Simulation summary

According to GGA-PBE, monoclinic YGaAl$_{2}$N$_{4}$ (space group Pm, No. 6) has a hole mass (harmonic mean over directions) of 2.215 m_e.